DFT results

When K2CeTe3O12 [R-3m] is calculated with r²SCAN, the formation enthalpy is -1.69 eV atom⁻¹. When Al6 Fe1 Rh5 [Immm] is calculated with r²SCAN, the total magnetic moment per atom is 0.00 Bohr magnetons per atom. When B2 Co3 Ti1 [P6/mmm] is calculated with r²SCAN, the DOS at the Fermi level is 0.44 per eV per atom. We ran r²SCAN on Au1 S2 Se3 Y6 [C2/m] and found that its colour parameter L* is 73, its CIELAB a* (+ red, − green) is 2, its CIE b* is 20 and its chroma C* is 20. We ran r²SCAN on Rh1 Y1 Zn1 [P-62m] and found that its ħω_p (intraband, unscreened) is 3.79 eV, its lowest unscreened intraband plasma energy over electric-field directions is 3.63 eV, its lowest plasmon energy is 13.37 eV, its localised surface plasmon Q factor (−ε_1/ε_2) for 633 nm light is 0.04, its solar absorptance of an opaque sample is 38 % and its VLT (10 nm film) is 21 %. We ran r²SCAN on Rh5 Zr3 [Cmmm] and found that its resistivity–mean free path product along the worst axis is 24.1 ×10⁻¹⁶ Ω m². When Li1 Na1 Se4 Tb2 [Imma] is calculated with r²SCAN, the effective mass of electrons along the crystallographic b axis is 0.46 m_0, the effective mass of electrons along the crystallographic a axis is 0.47 m_0 and the electron m* (∥ c) is 0.47 m_0. When Fe1 S1 Se1 [P2/m] is calculated with r²SCAN, the effective mass of holes at an angle of 23° to [10−1] is 0.55 m_0, the effective mass of holes at an angle of 12° to [101] is 1.2 m_0 and the m_h* (∥ b) is 1.3 m_0. When the 237Np Mössbauer spectrum of H1 Np1 P1 Pt1 [P3m1] is calculated with r²SCAN, the Np isomer shift relative to NpAl2 is 24 mm/s. When Ba1 O16 Ti8 [C2/c] is calculated with r2SCAN+U, the minimum Ti–O interatomic distance is 1.84 angstrom and the minimum Ba–O interatomic distance is 2.95 angstrom. When Au3 Ca2 In5 [Cmc2_1] is calculated with r²SCAN, the Bader volume averaged over Ca sites is 14.5 Å^3, the Bader volume averaged over Au sites is 28.6 Å^3 and the Bader volume averaged over In sites is 23.5 Å^3. We ran HSE on Cl6 In1 K1 V1 [P-31c] and found that its maximum absolute site-projected moment within V spheres is 2.49 Bohr magnetons. When Au1 Ba2 Rh1 [P2_1/m] is calculated with r²SCAN, the DOS(E_F) (with SOC) is 0.15 per eV per atom. We ran r²SCAN on Pd2 Sb1 Sc1 [Fm-3m] and found that its cell volume per atom is 17.7 Å3/atom. We ran r²SCAN on Ba2AuScO6 [Fm-3m] and found that its cell volume per atom is 13.7 Å3/atom. We ran r²SCAN on Cr1 Fe2 Ge1 [F-43m] and found that its position of the reflectivity dip is 480 nm and its minimum reflectance of the dip is 44 %.